Compound, Symmetry, Method, Cell volume per atom [Å³/atom]
Na5(N3)Cl4, C2/m, r²SCAN, 19.9
cubic AlSi₃C₄, P-43m, r²SCAN, 10.8